{"formula": "LaRhCo₂", "sg": "R-3m, no. 166", "xc": "DFT-PBEsol", "bulk modulus [GPa]": 117}